Computed values

hydroxylated (0001) surface of hexagonal La$_2$O$_3$ with 10.0 OH groups per nm², surface O atom (bonded to O and 5 La; 3.5 Å below the adsorbate-free surface's top heavy atom) beside reacted XeF2 (split into Xe (with no bond to the surface) and 2 × F (on La)), coverage = 0.83/nm2
functional: r2SCAN+rVV10
remark: one of several forms of this termination; the surface is metastable, as it has a lower form; other products may be lower
bond length O-O: 1.46 Å
shortest bond length O-La: 2.46 Å
longest bond length O-La: 2.87 Å

c-In$_2$O$_3$, Si–O complex ($\mathrm{Si_{In}}$–$\mathrm{O_{i}}$), C1-symmetric defect with net charge +2
functional: HSE06 at r2SCAN's lattice
bond length O-O (at the defect): 1.311 Å
mean distance from Si to 3 O neighbours (for the defect's Si): 1.751 Å